DFT results

Compound  Case  Theory  Shortest distance from the molecule's Hf to an inhibitor's H [Å]  Vertical distance of the precursor's Hf above the undisturbed layer's highest heavy atom [Å]  Total Bader charge of the adsorbed molecule [e]
clean W(110)  bis(cyclopentadienyl)dimethylhafnium adsorbed on a full inhibitor layer of butanal (bound by butanal → C4H7O* + ½ H2; 4.0 per nm²), 1.48 nm² surface unit cell  r2SCAN+rVV10  3.18  3.3  0.01